DFT results

Formula  Case  Theory  Remark  ⁶⁷Zn quadrupole coupling constant (C_Q) [MHz]
amorphous InGaZnO4  Zn atom (bonded to 5 O at 1.92 to 2.34 Å), defect-free, quenched sample 1  HSE06 on r2SCAN geometries  such values missed their lab check; a learned potential made the glass  18.8